beta-SrSi2 (I41/amd)
functional: PBE
bulk modulus B0: 55 GPa
lab value: SrSi2 (SrSi2 type, P4332): bulk modulus = 50.3 GPa